| Compound | Space group | Case | Theory | Remark | Result |
|---|---|---|---|---|---|
| trigonal Ni1 Pd1 Sn2 | No. 164 | (10-10) surface, 6.9 Å film | r2SCAN meta-GGA | doubtful | average DOS within approximately ±0.2 eV of the Fermi level 0.485 states/eV per atom |
| cubic Ag1 Cu1 In1 Mg1 | No. 216 | (1 1 0) surface, 6.9 Å film | r2SCAN meta-GGA | doubtful | average DOS within approximately ±0.2 eV of the Fermi level 0.324 states/eV per atom |
| alpha′-Ga2S3 | No. 9 | substitutional selenium on the gallium site (site 2 of 2), 8.33% Se | vdW-DF2 | - | net spin magnetisation per cell 1 μB; maximum local spin moment 0.349 μB |
| ordered Hf0.6Zr0.2Ti0.2Se2 | - | 2D form | DFT (PBEsol) | doubtful: it relaxed to a cell whose proportions differ from the given one's by over 8% | electron affinity 5.25 eV |
| monoclinic Hf1 Pt7 | No. 12 | neutral hafnium-on-platinum antisite (next to 12 Pt), 32-atom cell | r2SCAN meta-GGA | - | average DOS within approximately ±0.4 eV of the Fermi level 0.692 states/eV per atom |
| orthorhombic Au1 In2 Pd8 | No. 71 | - | PET-OMat-S (machine-learned potential) | - | atomic volume 17.1 Å³ per atom |
| Ru2PtNiAl4 | P4/mmm | - | DFT (PBEsol) | - | average DOS within approximately ±0.4 eV of the Fermi level 0.335 states/eV per atom |
| tetragonal Al1 Ni2 Ti2 | No. 127 | substitutional copper on the nickel site, 1 in 12 | r2SCAN+rVV10 | doubtful: it includes the strain energy of another functional's geometry | substitution energy 0.60 eV |